Simulation summary

RPBE//r2SCAN+rVV10 gives the reaction O-SiH2(NHtBu)* + iPrOH → O-SiH2(OiPr)* + tBuNH2 (co-reactant's ligand exchange; following O-H* + SiH2(NHtBu)2 → O-SiH2(NHtBu)* + tBuNH2; the grafted Si is bonded to one O of the surface) on α-cristobalite SiO2(101) with 4.9 single silanols per nm² (1.63 nm² cell) (remark: not checked against measurements; the by-product is still bonded) a pre-desorption reaction energy E_rxn (vs. separated reactants) of 0.60 eV and an energy required to desorb the gaseous product of -0.98 eV.